Computed values

DFT (r2SCAN) predicts that Zr3SeS5 (space group Pnma) has an optical dielectric constant calculated with r2SCAN of 8.83.
DFT (r2SCAN) predicts that YFe3IrAs12 (space group R-3) has an optical dielectric constant calculated with r2SCAN of 24.32.
DFT (r2SCAN) predicts that K6MgCl8 (space group Cmce) has an optical dielectric constant calculated with r2SCAN of 2.32.
DFT (r2SCAN) predicts that defect chalcopyrite HgIn2Se4 has an optical dielectric constant calculated with r2SCAN of 7.70.